Calculated properties

Within r2SCAN+D4, the (110) surface of Ga3N2P in Cmc21 (10.2 Å film) is found to have a specific surface energy of 1.30 J/m2.
A neutral tantalum vacancy (VTa) in Nb2TaSi2 in P4/mbm, no. 127 (30-site supercell) was studied in PBEsol, where its near-Fermi-level density of states (DOS, window half-width ≈ 0.4 eV) equals 0.456 states/eV per atom.
Al2Cu3Co5 in Pm, no. 6 was studied in LDA (remark: doubtful: it includes the strain energy of another functional's geometry), where its ΔE_mix vs. R-3m Cu4Al and R-3m Co4Al equals 83.06 meV atom⁻¹.
Ta6VRu in I4/mmm was studied in HISS, where its near-Fermi-level density of states (DOS, window half-width ≈ 0.4 eV) equals 0.757 states/eV per atom.
A neutral strontium-on-tantalum antisite (SrTa) in IrTaSr in P4/nmm, no. 129 (supercell size: 24 atoms, reference: pure elements) was studied in OFR2 (remark: doubtful: it includes the strain energy of another functional's geometry), where its E_form equals 2.00 eV.
Within r2SCAN, a neutral gallium vacancy (VGa) in Al2GaFe5 in I4/mmm, no. 139 (32-site supercell) (remark: doubtful: it relaxed to a cell whose proportions differ from the given one's by over 8%) is found to have a near-Fermi-level density of states (DOS, window half-width ≈ 0.4 eV) of 0.652 states/eV per atom, a spin polarization around the Fermi energy of -45.29 %, a net spin magnetization integrated over the cell of 49.09 Bohr magnetons and a maximum atom-resolved spin moment of 2.783 Bohr magnetons.
Within TASK, barium at the cesium position (BaCs) in AuCs2H5 in I4mm, no. 107 (site fraction 1/8) (remark: doubtful: the moment doesn't fit the electron count, so bands are partly filled on this k-mesh) is found to have a net spin magnetization integrated over the cell of 0.825 Bohr magnetons and a maximum atom-resolved spin moment of 0.073 Bohr magnetons.
Within PBEsol+D3, a 2D sheet of InLuI6 in C2, no. 5 (1-layer) is found to have an ionization energy of 6.19 eV.